{"compound": "clean Si(100)-p(2×2) with buckled dimers", "system": "band of the Hf-Cl stretch of Cl bonded to Hf (mixed with the motion of the slab's own bonds; the lower in wavenumber of 2 such; one mode per cell) at the reacting site after the step HfCl4 → HfCl3* + Cl*, simulation cell of 1.2 nm²", "method": "GGA-PBEsol", "remark": "the product may have lower forms; less sure, as it couples to atoms that were held", "harmonic wavenumber [cm-1]": 321}
{"compound": "amorphous SiO2 surface model (OH coverage = 4.1 nm⁻²)", "system": "band of the torsion of OH bonded to Si (the lower in wavenumber of 2 such; one mode per cell) at the reacting site after the step O-H* + HfCl4 → O-HfCl3* + HCl, simulation cell of 1.5 nm²", "method": "GGA-PBEsol", "remark": "such values missed their lab check in r2SCAN+rVV10; one small patch, and a learned potential made the glass; the product may have lower forms; less sure, as it couples to atoms that were held", "harmonic wavenumber [cm-1]": 468}
{"compound": "β-Si3N4(0001) with surface densities of 6.0 nm⁻² for NH2 and 6.0 nm⁻² for NH", "system": "band of the symmetric N-C stretch of CH3 bonded to N (mixed with the rock of CH3 bonded to N; 3 modes per cell) at the reacting site after the step N-H* + Hf(NMe2)4 → N-Hf(NMe2)3* + HNMe2, simulation cell of 1.5 nm²", "method": "GGA-PBEsol", "remark": "such values missed their lab check in r2SCAN+rVV10; the product may have lower forms", "harmonic wavenumber (intensity-weighted mean) [cm-1]": 966}
{"compound": "alpha-Al2O3", "space_group": "R-3c", "system": "complex of hydrogen in an interstitial position and carbon substituting for oxygen (H_{i}–C_{O}), charge +3, C1 symmetry, local vibrational mode: the 2nd highest of 4, a bend or wag of H across its bond to C", "method": "PBEsol at r2SCAN's lattice", "harmonic wavenumber [cm-1]": 1600}